Computed values

Task: estimate the r2SCAN result for Na₂PbO₂ (sodium plumbite) (Pbcn, orthorhombic).
Answer: per-atom electron population of the occupied Pb(6s) states 1.5, band center ε_6s − E_VBM of occupied Pb states -6.18 eV, per-atom electron population of the occupied Pb(6p) states 1.4, band center ε_6p − E_VBM of occupied Pb states -2.03 eV, per-atom electron population of the occupied O(2p) states 5.1 and band center ε_2p − E_VBM of occupied O states -1.48 eV

Task: estimate the r2SCAN result for ordered Mg₀.₇₅Cd₀.₂₅O (Cmmm, orthorhombic).
Answer: electron effective mass m_e* along the a direction 0.31 m0, electron m* (∥ b) 0.32 m0 and effective electron mass in the c direction 0.33 m0

Task: estimate the r2SCAN result for Ag2Zn(CO3)2 (C2/m).
Answer: per-atom electron population of the occupied O(2p) states 4.9 and band center ε_2p − E_VBM of occupied O states -4.19 eV

Task: estimate the r2SCAN+U result for Co₃TeO₈ (R3̄m, rhombohedral).
Answer: slope of ln(magnetic moment) vs. ln(volume) 2.54 and bulk modulus −V(∂P/∂V) 117 GPa